{"compound": "first transition state in the aqueous cleavage of the Si-O bond of Si(OH)2-O in the ring Si(OH)2O(SiH2O)3 (a cluster model of SiO2) by HF with HCl", "system": "3 further explicit waters, etchant at 1 mol/L, its parts already together, associative path; at this point: Si-F forms and 3 H transfers", "method": "ωB97M-V/SMD//B3LYP-D4", "Si-O WBO (bond to leaving group)": 0.75, "intrinsic atomic orbital partial charge on the central silicon atom [e]": 1.93, "IAO charge on the leaving O [e]": -1.01, "bond order (Wiberg) of the nascent Si–F bond": 0.17}